Task: estimate the r2SCAN+rVV10 result for CsNpSe<sub>2</sub> [P6<sub>3</sub>/mmc].
Answer: ΔH<sub>f</sub> -1.80 eV per atom